DFT results

With TPSS, we obtain for tetragonal RhPt in P4/mmm (superlattice period 1 + 1) a ρ0 × λ (∥ c) of 3.203 10⁻¹⁶ Ω m².
With PBE, we obtain for tetragonal TcNi in P4/nmm (superlattice period 2 + 2) a ρ0 × λ (∥ c) of 5.907 10⁻¹⁶ Ω m².
With PBEsol, we obtain for alpha-cobalt in P63/mmc a ρ0 × λ (∥ c) of 4.721 10⁻¹⁶ Ω m².
Calculations on tetragonal PtAu in P4/mmm (superlattice period 3 + 3) with PBE yield a ρ0 × λ (∥ c) of 12.04 10⁻¹⁶ Ω m².